| Crystal | Symmetry | Theory | Effective mass of electrons [m₀] |
|---|---|---|---|
| monoclinic K2PdBr4Cl2 | C2/m, monoclinic | r2SCAN+rVV10 | 0.65 |